Compound  System  Theory  Remark  Result
O_3≡Si• defect near the interface of SiO2 on the polar faces of 4H-SiC  4.6 Å into the amorphous SiO2 from interface 1, the Si face, (0001), of 4H-SiC against SiO2, total charge 0, reaction: Si-H + H′2 → Si-H′ + HH′  DFT-HSE06  one path at one site in one model; this method missed its lab check  energy of the initial state with respect to a lone neutral passivated site and a free H2 molecule 0.05 eV; transition state (TS) energy with the non-interacting neutral passivated defect and H2 gas molecule as the reference 2.90 eV; final-state energy relative to the isolated neutral passivated site and gas-phase H2 0.07 eV
two-atom system of uncharged Ar and Os in free space  ΔE = E_pair − ΣE_atom, lowest electronic state identified  scalar-relativistic CCSD(T)  not checked against measurements; lacks spin-orbit coupling, which matters here  potential energy of interaction with the atoms 1.6 Å apart 11.49 eV; potential energy of interaction with the atoms 1.8 Å apart 5.323 eV; potential energy of interaction with the atoms 2 Å apart 2.755 eV; potential energy of interaction with the atoms 2.2 Å apart 1.474 eV; potential energy of interaction with the atoms 2.4 Å apart 0.837 eV; potential energy of interaction with the atoms 2.6 Å apart 0.503 eV